DFT results

Ni3Cu (Cmmm, #65) by r²SCAN => D(EF) 0.98 per eV per atom
Tl3YU2Se6 (C2/m, #12) by r2SCAN+rVV10 => minimum yttrium–selenium bond distance d_min 2.88 Å, minimum uranium–selenium bond distance d_min 2.94 Å, minimum thallium–selenium bond distance d_min 3.29 Å
Nb2Ru3In (P4/mmm, #123) by r²SCAN (remark: metallic, and in good metals electrons carry most of the heat) => ratio of bulk to shear moduli (K/G) 2.82, compressional wave velocity 5.51 km s⁻¹, shear-wave speed cs 2.71 km s⁻¹, vm 3.04 km s⁻¹, characteristic Debye temperature Θ 359 K, minimum lattice thermal conductivity κ_min 0.96 W m-1 K-1
Rb2PdF6 (Fm-3m) by r²SCAN => minimum palladium–fluorine bond distance d_min 1.92 Å, minimum rubidium–fluorine bond distance d_min 3.03 Å
TaMo3Se2S6 (Pmm2, #25) by r2SCAN+rVV10 => theoretical Eg 0.00 eV
Zr6MnBi2 (P-62m, #189) by r²SCAN => stiffness coefficient c11 174 GPa, stiffness coefficient c12 82.0 GPa, stiffness coefficient c13 70.8 GPa, stiffness coefficient c33 119 GPa, stiffness coefficient c44 70.1 GPa
Sr6Au5As (Immm, #71) by r²SCAN => mean Bader charge on strontium atoms 1.37 e, mean Bader charge on gold atoms -1.30 e, mean Bader charge on arsenic atoms -1.77 e
CsTl3In2I6 (C2/m) by r2SCAN+rVV10 => average QTAIM atomic volume of Cs 39.2 Å3, average QTAIM atomic volume of Tl 34.5 Å3, average QTAIM atomic volume of In 33.6 Å3, average QTAIM atomic volume of I 52.4 Å3
MgRh4Zn7 (P-1) by r²SCAN => ħω_p 3.46 eV, square root of the mean-square Fermi velocity 4.61 ×10⁵ m/s, product of resistivity and mean free path 20.2 ×10⁻¹⁶ Ω m², smallest principal plasma frequency 3.18 eV, largest principal plasma frequency 3.69 eV, ρλ product along the best axis 18.7 ×10⁻¹⁶ Ω m²
RaMnO3 (P63/mmc, #194) by r2SCAN+U => net magnetic moment μ 0.00 μB per atom
ScCo6Si6 (P6/mmm) by r²SCAN => energy width ΔE of the hyperbolic window 0.31 eV, mean ε2 over 800–2500 nm (interband only, no Drude term) 29
InGeS3 (P-31m, #162) by r2SCAN+rVV10 => 5s-projected electron count per In site in the occupied bands 0.9, occupied In 5s band centre relative to the VBM -5.88 eV, 5p-projected electron count per In site in the occupied bands 1.5, 4s-projected electron count per Ge site in the occupied bands 1.2, occupied Ge 4s band centre relative to the VBM -9.51 eV, 4p-projected electron count per Ge site in the occupied bands 2.3
perovskite-type CeRh3B by r²SCAN => log-log slope of magnetic moment versus volume 6.52, bulk modulus 195 GPa
Ba3Zn5Sc2O11 (F-43m, #216) by r²SCAN => principal EFG component Vzz at the Ba site -8.67 ×10²¹ V/m², EFG asymmetry (Ba) 0.55, Ba quadrupolar coupling magnitude 49.5 MHz, max. NQR freq. (Ba) 25.9 MHz, principal EFG component Vzz at the Sc site -0.84 ×10²¹ V/m², EFG asymmetry (Sc) 0.00
CaGa2I6 (R3, #146) by r2SCAN + spin-orbit coupling => r2SCAN Eg w/ SOC 2.70 eV
InSnSb (Cm) by HSE06 => theoretical band gap including spin-orbit coupling 0.00 eV